First-principles data

[r2SCAN] PrBiO3 in P3m1, no. 156: mean atomic volume = 15.8 Å³/atom